{"formula": "Ba5SrO6", "sg": "C2/m", "xc": "HSE06", "theoretical Eg^dir [eV]": 3.48}
{"formula": "AlTa4C3 MAX phase", "case": "interstitial fluorine", "xc": "r2SCAN", "binding energy of a single interstitial F atom [eV]": 2.39, "relaxation volume of one F interstitial [Å³]": 5.6, "difference in total cell magnetic moment (with minus without one interstitial F atom) [Bohr magnetons]": 0.00}
{"formula": "cubic rubidium hexabromostannate", "xc": "r2SCAN+rVV10", "total magnetic moment per atom [μB/atom]": 0.00}
{"formula": "AgBrF5", "sg": "P-1", "xc": "r2SCAN+D4", "atomic volume [Å³ per atom]": 15.8}